First-principles data

At the r2SCAN+rVV10 level, an unsupported 4-cation-layer (001) slab cleaved from ferroelectric o-HfO₂ (Pca21) (polar axis c, with 1 × (F⁻ added on the positive face and O replaced by F on the negative face) per 26 Å² cell) (remark: not checked against measurements) shows a layer-averaged cation Bader charge (cation layer 1, numbered from the positive face of the polarisation) of 2.63 e, a layer-averaged cation Bader charge (cation layer 2, numbered from the positive face of the polarisation) of 2.66 e, a layer-averaged cation Bader charge (cation layer 3, numbered from the positive face of the polarisation) of 2.66 e and a layer-averaged cation Bader charge (cation layer 4, numbered from the positive face of the polarisation) of 2.64 e.
At the r2SCAN+rVV10 level, an unsupported (112) nanosheet comprising 8 cationic layers of t-ZrO₂ (P42/nmc) (indexed on a 3.6 × 3.6 × 5.2 Å cell, with 1 NH3 taken up on each face per 37 Å² cell) (remark: not checked against measurements; it may have no barrier to the lower form; sensitive to the arrangement of H; only metastable) shows a layer-averaged cation Bader charge (cation layer 1, numbered from the side with the higher vacuum level) of 2.63 e, a layer-averaged cation Bader charge (cation layer 2, numbered from the side with the higher vacuum level) of 2.66 e, a layer-averaged cation Bader charge (cation layer 3, numbered from the side with the higher vacuum level) of 2.70 e, a layer-averaged cation Bader charge (cation layer 4, numbered from the side with the higher vacuum level) of 2.68 e, a layer-averaged cation Bader charge (cation layer 5, numbered from the side with the higher vacuum level) of 2.68 e and a layer-averaged cation Bader charge (cation layer 6, numbered from the side with the higher vacuum level) of 2.69 e.
At the r2SCAN+rVV10 level, a freestanding (010)-oriented monoclinic Hf₀.₅Zr₀.₅O₂ (P21/c) thin film with a thickness of 7 cation layers (Hf and Zr in alternate planes, bare) (remark: not checked against measurements) shows a mean QTAIM charge of the cations in cation plane 1 from the surface (top and bottom averaged) of 2.62 e, a mean QTAIM charge of the cations in cation plane 2 from the surface (top and bottom averaged) of 2.65 e, a mean QTAIM charge of the cations in cation plane 3 from the surface (top and bottom averaged) of 2.66 e and a mean QTAIM charge of the cations in cation plane 4 from the surface (top and bottom averaged) of 2.66 e.